First-principles data

formula, space group, system, method, remark, result
CuGeSiP3, "Cm, no. 8", electrons, r2SCAN + spin-orbit coupling, "The undoped crystal's own electrons and holes change the coefficient by 10 μV/K or more up to 10²⁰ per cm³ at 300 K, up to 10²⁰ at 600 K and up to 10²⁰ at 900 K, and the second set's often at heavier doping and lower temperature too. Those values hang on the overlap, and on giving electrons and holes the same relaxation time. r2SCAN can close a real gap. HSE06 gives these bands a gap of 0.37 eV", Seebeck coefficient S at T = 900 K and doping concentration 1e+18 cm⁻³ -40 uV/K; Seebeck coefficient S at T = 900 K and doping concentration 1e+19 cm⁻³ -45 uV/K; Seebeck coefficient S at T = 900 K and doping concentration 1e+20 cm⁻³ -82 uV/K; Seebeck coefficient S at T = 900 K and doping concentration 1e+21 cm⁻³ -110 uV/K
CaAgSeF, "P4/nmm, no. 129", holes, HSE06 + spin-orbit coupling, -, Seebeck coefficient S at T = 300 K and doping concentration 1e+18 cm⁻³ 556 uV/K; Seebeck coefficient S at T = 300 K and doping concentration 1e+19 cm⁻³ 360 uV/K; Seebeck coefficient S at T = 300 K and doping concentration 1e+20 cm⁻³ 185 uV/K; Seebeck coefficient S at T = 300 K and doping concentration 1e+21 cm⁻³ 81 uV/K
CdSnSbAs, "I212121, no. 24", at 600 kelvin, r2SCAN+rVV10, -, median mean free path of heat carriers 62 nm; median phonon group velocity (heat-carrying modes) 1.9 km s⁻¹; median relaxation time of heat-carrying phonons 35 ps
La2ZnO4, C2/m, -, r2SCAN, has imaginary modes, maximum imaginary frequency in the phonon spectrum (given as negative) -60 cm^-1; maximum phonon frequency 718 cm^-1; highest LO phonon frequency at Γ 718 cm^-1
BaCaGeO4, "P21/m, no. 11", -, r2SCAN, -, centre of the most intense infrared absorption band 706 cm^-1; intensity of the strongest IR band 564 km/mol; combined IR intensity of all vibrational modes 3812 km/mol; max. polar LO freq. 832 cm^-1
NaGaTe2, "I4/mcm, no. 140", -, r2SCAN+rVV10, -, energy above the convex hull 0.0 meV/atom; E_coh per atom 3.00 eV per atom; ρ_calc 5.10 g/cm3; E_form (SOC) -0.700 eV per atom
Cs2NaInF6, Fm-3m, -, r2SCAN, -, root-mean-square displacement of Cs along one axis at 0 K 0.044 Å; root-mean-square displacement of Na along one axis at 0 K 0.066 Å; root-mean-square displacement of In along one axis at 0 K 0.037 Å; root-mean-square displacement of F along one axis at 0 K 0.070 Å
Sr2P2Se6, "P21/c, no. 14", -, r2SCAN+rVV10, without LO-TO splitting, highest-frequency Γ mode without LO–TO splitting 485 cm^-1